Task: estimate the r2SCAN+D3(BJ) result for a 2D sheet of SbSeCl (P21/m, no. 11) (1-layer slab) (remark: doubtful: it relaxed to a cell whose proportions differ from the given one's by over 8%).
Answer: cleavage energy 0.23 J/m2

Task: estimate the rVV10 result for a sheet of La2PbI2 (P-3m1) (3 layers).
Answer: cleavage energy 0.26 J/m2

Q: What does rVV10 give for a 2D sheet of ZrSnS2Te2 (Pm, no. 6) (1-layer slab)?
A: The cleavage energy is 0.34 J/m2.

Task: estimate the r2SCAN+rVV10 result for a 2D sheet of SrPb2O2Cl2 (C2/m, no. 12) (1-layer slab).
Answer: cleavage energy 0.32 J/m2

Task: estimate the r2SCAN+D3(BJ) result for a 2D sheet of Ge2PtSe2Te2 (C2/m, no. 12) (1-layer slab).
Answer: cleavage energy 0.36 J/m2

Task: estimate the rVV10 result for a 2D sheet of BiSBr (P21/m, no. 11) (1-layer slab).
Answer: cleavage energy 0.28 J/m2

Q: What does r2SCAN+rVV10 give for a 2D sheet of NaAlP2Se6 (C2, no. 5) (number of layers: 3)?
A: The cleavage energy is 0.25 J/m2.

Q: What does rev-vdW-DF2 give for a sheet of TaSnS4 (C2/m) (5 layers)?
A: The cleavage energy is 0.39 J/m2.